* Rh2NiTe4 [Fd-3m]: DFT (PBE) mean atomic volume 23.3 Å³ per atom
* TlBa2NbO6 [Fm-3m]: DFT (r2SCAN) mean atomic volume 15.0 Å³ per atom